{"compound": "5-layer stack of BN in Ab Ca Bc Cb Bc stacking", "system": "stacking written from the bottom layer up, anion sites capitalized", "method": "r2SCAN+rVV10", "remark": "not checked against measurements", "interlayer binding energy (per interface) [meV/Å²]": 21.45, "electrostatic potential step (vacuum above minus below) [mV]": -244.8, "out-of-plane 2D polarization (positive upward) [pC/m]": -2.168}
{"compound": "few-layer MoS2 (N = 4, stacking order AbA BcB CbC AcA)", "system": "stacking written from the bottom layer up, anion sites capitalized", "method": "r2SCAN+rVV10", "remark": "not checked against measurements", "interlayer binding energy (per interface) [meV/Å²]": 22.13, "electrostatic potential step (vacuum above minus below) [mV]": 0.0, "out-of-plane 2D polarization (positive upward) [pC/m]": 0.000}
{"compound": "parallel-oriented WS2 bilayer during a lateral shift of its top layer from AbA BcB to AbA CaC stacking", "system": "-1% in-plane biaxial strain, sites labeled bottom to top, uppercase for anions and lowercase for cations", "method": "LDA", "remark": "not checked against measurements; the LDA lacks long-range dispersion", "interlayer binding energy [meV/Å²]": 12.05}
{"compound": "a 3-layer stack of WSe2 in AbA CaC AcA stacking", "system": "sites lettered from the bottom, anions in capitals", "method": "r2SCAN+rVV10", "remark": "not checked against measurements", "interlayer binding energy (per interface) [meV/Å²]": 21.96, "electrostatic potential step (vacuum above minus below) [mV]": 47.9, "out-of-plane 2D polarization (positive upward) [pC/m]": 0.424}